First-principles data

With SCAN+rVV10, we obtain for SrCaCo$_4$B$_4$ [F222] a density of states within about 0.4 eV of the Fermi energy of 0.283 states/eV per atom.
Calculations on HfTi$_5$V$_2$N$_4$ [Pm] with rVV10 yield a density of states within about 0.4 eV of the Fermi energy of 0.582 states/eV per atom.
Calculations on a neutral Ru-site vacancy (V$_{\mathrm{Ru}}$) in RuPt$_2$ [I4/mmm] (27-atom cell) with HSE06 hybrid DFT yield a density of states within about 0.4 eV of the Fermi energy of 0.849 states/eV per atom.
With HSE06 hybrid DFT, we obtain for Rh-site Mn (Mn$_{\mathrm{Rh}}$) in RuRhCo [P3m1] (1 in 9) (remark: doubtful: the cells may be in different spin or electronic states, so their differences needn't come from the stated change) a density of states within about 0.4 eV of the Fermi energy of 0.675 states/eV per atom, a spin polarisation near the Fermi level of -6.93 % and a total spin magnetic moment of the cell of 31.64 Bohr magnetons.